formula; symmetry; case; method; result
Ga2AlAs3; Imm2, orthorhombic; -1.6% biaxial strain in the (001) plane; DFT-PBEsol; lowest ω_opt(Γ) (< 0 if imaginary) 71.89 cm-1
scheelite-type potassium pertechnetate; I41/a, tetragonal; at 6 GPa; MACE-MPA-0 (machine-learned potential); lowest ω_opt(Γ) (< 0 if imaginary) 78.59 cm-1
ZrTaN2; P-3m1, trigonal; -; DFT-PBE; lowest ω_opt(Γ) (< 0 if imaginary) 139.2 cm-1
CsRb3H2Br2; I4/mmm; -; DFT-PBE; "lowest ω_opt(Γ) (< 0 if imaginary) -57.03 cm-1; average ε∞ 2.613; n_avg (long-wavelength limit, mean over directions) 1.616; double refraction (ne − no) 0.003"
SnGeO4; -; isolated sheet, -1.6% uniaxial strain along a shortest lattice vector; PET-MAD-S 1.6 (machine-learned potential); lowest ω_opt(Γ) (< 0 if imaginary) 125.6 cm-1
Co2PdSi6; P-3m1; -; PET-OMat-S (machine-learned potential); lowest ω_opt(Γ) (< 0 if imaginary) 74.55 cm-1
PbSi7C8; P3m1, trigonal; at 10 GPa; GFN1-xTB (tight binding); lowest ω_opt(Γ) (< 0 if imaginary) 58.78 cm-1
HfZrCN; P4/mmm, tetragonal; at 4.5 GPa; DFT-PBE; lowest ω_opt(Γ) (< 0 if imaginary) 187.5 cm-1
NbSi3C2Ge2; P3m1; -; GFN1-xTB (tight binding); lowest ω_opt(Γ) (< 0 if imaginary) 37.43 cm-1
Pb3NSb; Pm-3m, cubic; -; MACE-MPA-0 (machine-learned potential); lowest ω_opt(Γ) (< 0 if imaginary) -206.6 cm-1
Na2BaNCl; P4/mmm; -; PET-OMat-S (machine-learned potential); lowest ω_opt(Γ) (< 0 if imaginary) -28.05 cm-1
PbGeO2; Cmc21, orthorhombic; -; SevenNet-l3i5 (machine-learned potential); lowest ω_opt(Γ) (< 0 if imaginary) -118.9 cm-1
HfIr2; Fd-3m; -; PET-OMat-S (machine-learned potential); lowest ω_opt(Γ) (< 0 if imaginary) -93.44 cm-1
K2AuMnCl6; P-3m1, trigonal; -; MACE-MPA-0 (machine-learned potential); lowest ω_opt(Γ) (< 0 if imaginary) -88.32 cm-1
Ga2BAs3; Imm2, orthorhombic; -3% biaxial strain in the (010) plane, other dimensions held; DFT-PBE; lowest ω_opt(Γ) (< 0 if imaginary) 68.98 cm-1
Fe2Pt3Ni3; P4mm, tetragonal; -; MACE-MPA-0 (machine-learned potential); lowest ω_opt(Γ) (< 0 if imaginary) 95.50 cm-1